Simulation summary

Formula  Symmetry  Case  Functional  DOS near E_F (about ±0.4 eV) [states/eV per atom]
Al3CuNi4  P4/mmm, No. 123  neutral nickel on the copper site, 32-atom cell  hybrid DFT (HSE06)  0.337
Ti4TaC5  I4/m, No. 87  neutral carbon vacancy (next to 1 Ta and 5 Ti), 30-atom cell  r²SCAN+rVV10  0.207